Calculated properties

Al diffusion along the Σ17 (410)[001] symmetric tilt grain boundary in fcc Cu | GGA-PBEsol (remark: the same calculation in r2SCAN missed its lab check) | ΔE<sub>seg</sub> (reference: most stable solute site in bulk Cu, negative = segregation favored): -0.23 eV